DFT results

KCuNiF6 (F-43m) by r²SCAN+U => V/N 12.9 Å³/atom
As2BaFeO8 (C2/m) by r²SCAN+U => net moment per magnetic atom from an unconstrained noncollinear calculation 0.00 μ_B
AlC4Mn2MoTi2 (P-6m2) by r2SCAN => bulk modulus K 222 GPa
ZrNbO4 (C2/m) by r2SCAN => formation energy from the elements -3.15 eV/atom